Simulation summary

Compound	System	Method	Remark	min. d(S–Ru), adsorbate S to surface Ru [Å]	min. d(F–Ru), adsorbate F to surface Ru [Å]	Largest S-F bond length change, adsorbed minus free molecule [Å]
SF4 on the bare ruthenium (0001) surface	coverage 0.99 × 10¹⁴ cm⁻², molecular state	r2SCAN+rVV10	at best metastable, as a reacted form is lower in r2SCAN+rVV10	2.36	2.18	0.182